Calculated properties

According to PBEsol, In substituting for Sn (site 1 of 4) in Sn2Si3 (space group Cm) (1 in 12) has a substitutional energy of 0.27 eV.
According to LDA, orthorhombic MoPd5 (space group #65) has a density of states within about 0.2 eV of the Fermi energy of 0.883 states/eV per atom.
According to PET-OMat-S (machine-learned potential), monoclinic Sn2Si4GeC (space group #6) has an atomic volume of 21.3 Å3/atom.
At the PBEsol level, an orthorhombic KAuSe(010) slab (space group #63) (12.2 Å thick film) shows an ionization energy of 4.36 eV.
At the r²SCAN+SOC level, tetragonal Cu2InAlTe4 (space group #121) shows a hole effective mass (harmonic mean over directions) of 0.181 m_e.
According to HSE06, CuHgCo2S4 (space group P2/m) has a density of states within about 0.4 eV of the Fermi energy of 0.326 states/eV per atom.
According to LDA, the (110) surface of BaY2Ag3 (space group P4/mmm) (10.5 Å film) (remark: doubtful: it includes the strain energy of another functional's geometry) has a surface formation energy of 1.04 J/m2.
At the HSE06 level, the F_O defect (site 1 of 3) in orthorhombic Sr2GeO4 (space group #40) (1 out of 24) shows a computed largest E_g near the Fermi energy of 1.999 eV, a computed energy separation between the highest filled and lowest empty states of 1.996 eV, a total spin moment per cell of 1 Bohr magnetons and a largest on-site spin moment of 0.126 Bohr magnetons.